Simulation summary

[AM05] AlFeGe(0 0 1) slab (P4/nmm), 21.9 Å slab (remark: doubtful: it includes the strain energy of another functional's geometry): surface energy σ = 1.54 J/m2
[r²SCAN] Zn3Ti(0001) slab (P6_3/mmc), 4.3 Å slab: average distance from each atom to its closest neighbor = 2.593 Å, geometric slab thickness excluding atomic radii = 2.601 Å, minimum nearest-neighbour distance = 2.593 Å
[SevenNet-l3i5 (machine-learned potential)] Co8Ti7Lu (Fd-3m), large pair separation: pair interaction energy E_int (negative values indicate attraction) = 0.261 eV
[PET-OMat-S (machine-learned potential)] SrCaPdGa (Amm2): heat of formation = -0.57 eV atom⁻¹
[MACE-MPA-0 (machine-learned potential)] ordered Zr1.5Ti2.5CoAg3 (I4mm): G_VRH = 29.67 GPa, Young's modulus E in the Hill approximation = 81.61 GPa, frequency of the highest optical mode at Γ in the computed cell = 262.0 cm-1, enthalpy of mixing ΔH_mix from the P4/mmm end members Ti4CoAg3 and Zr4CoAg3 = -7.562 meV per atom, Poisson's ratio (Hill) = 0.375, aggregate compressional wave velocity VP = 4.407 km s⁻¹
[HSE] Sn6Ru4Y(0 0 1) slab (I-42m), 4.9 Å slab: calculated band-gap energy = 0.00 eV
[r²SCAN] ordered Na2AlScTe2.5Se1.5 (Cm): heat of formation = -1.20 eV atom⁻¹
[r²SCAN] Cu3Pd(10-10) slab (P6_3/mmc), 9.0 Å slab: surface energy σ = 1.60 J/m2
[HSE] Ta6VMo5C2N6 (Cm), close pair (remark: doubtful: it includes the strain energy of another functional's geometry): pair interaction energy E_int (negative values indicate attraction) = -0.824 eV
[LAK] Ta4VHfSi4 (P4/m) (remark: doubtful: it includes the strain energy of another functional's geometry): enthalpy of mixing ΔH_mix from the P4/mbm end members VTa2Si2 and HfTa2Si2 = 27.47 meV per atom
[r²SCAN] SrPtZn, (10-10) film, about 12 Å thick (on the ordered crystal's own axes), with Ca for the outermost Sr: work function = 2.64 eV
[HSE] AgZn4 (C2/m), (001) surface, 11.0 Å film: electronic DOS in a window of about ±0.2 eV centered on the Fermi energy = 0.207 states/eV per atom